formula; symmetry; method; result
MgNiP (magnesium nickel phosphide); No. 139; hybrid DFT (HSE06); near-Fermi-level density of states (DOS, window half-width ≈ 0.2 eV) 0.176 states/eV per atom
Cs3SeO4H; P-43m; mBEEF; hole eff. mass (directional harmonic avg.) 0.753 mₑ